{"compound": "H_O in a-InZnO (In:Zn = 5:1)", "system": "avg. over sites", "method": "DFT-r2SCAN", "remark": "a learned potential made the glass; not checked against measurements; leaves out levels buried in the valence band, so may be too shallow; some of its traps are shallow in r2SCAN, and may ionise in a larger cell", "occupied defect Kohn–Sham eigenvalue relative to the CBM, charge -1 [eV]": -0.01}
{"compound": "bare RuAl(110)", "system": "Al atom (bonded to 3 N, and to 2 Ru and Al of the surface) of intact adsorbed Al(NMe2)3, coverage 1.00 per nm²", "method": "PBEsol ΔSCF on r²SCAN+rVV10 geometries", "remark": "its lab check passed, but had no case like this; its calibration, in a metal, may not carry over", "Al 2p3/2 BE (vs. EF, one-point calibration to experiment) [eV]": 73.25}
{"compound": "the second transition state in the aqueous cleavage of the Si-O bond of Si(OH)2F-OSi(OH)3 (a cluster model of SiO2) by NH2O⁻", "system": "3 further explicit waters, etchant at 1 mol/L, associative path; at this point: Si-O breaks", "method": "B3LYP-D4/C-PCM", "Si(central)–O(leaving) bond length [Å]": 2.330, "magnitude of the unstable-mode frequency [1/cm]": 170}
{"compound": "amorphous-phase TiO2", "system": "one H2O molecule, lowest-energy site in one cell, centered 2.18 Å from the nearest atom of the pristine glass, shortest contact H–O 1.60 Å", "method": "r²SCAN+rVV10", "remark": "not checked against measurements; a learned potential made the glass; for the intact gas, which may also react with the glass", "energy of solution from the gas phase (negative if energetically favourable) [eV]": -0.57, "ZPE correction to the solution energy [eV]": 0.12}
{"compound": "Cu2O(100) with 5.6 bridging OH per nm² (a model of copper's native oxide)", "system": "bis(ethylcyclopentadienyl)ruthenium adsorbed, 1.43 nm² cell", "method": "HSE06-D3(BJ)//r²SCAN+rVV10", "remark": "not checked against measurements", "adsorption energy of the intact molecule, negative when bound [eV]": -1.25}
{"compound": "amorphous-phase HfO2", "system": "one Ne atom, lowest-energy site in one cell, centered 2.33 Å from the nearest atom of the pristine glass, shortest contact Ne–O 2.44 Å", "method": "PBE0-D3(BJ) on r²SCAN+rVV10 geometries", "remark": "not checked against measurements; a learned potential made the glass; bonds of the glass change; a structure isn't fully relaxed", "energy of solution from the gas phase (negative if energetically favourable) [eV]": 0.56}
{"compound": "interstitial oxygen near the interface between amorphous HfO2 and the underlying amorphous SiO2", "system": "in amorphous SiO2, 0.7 Å from interface 2, coordinated by 1 Hf and 1 Si in charge state 0 and by 2 Hf and 1 Si in charge state -2", "method": "DFT-HSE06", "remark": "one site in one model; the defect moves or rebonds away from this site", "net magnetic moment (spin only) in charge state 0 [μB]": 0.00, "length of the shortest bond formed by the O atom, with Si, charge state 0 [Å]": 1.624, "atomic charge of O in the intrinsic atomic orbital basis, charge state 0 [e]": -0.82}
{"compound": "third intermediate in the aqueous cleavage of the Si-N bond of Si(NH2)3-NHSiF3 (a cluster model of silicon nitride) by HF", "system": "3 further explicit waters, etchant at 1 mol/L, associative path; at this point: adduct", "method": "B3LYP-D4/C-PCM", "Si(central)–N(leaving) bond length [Å]": 1.835}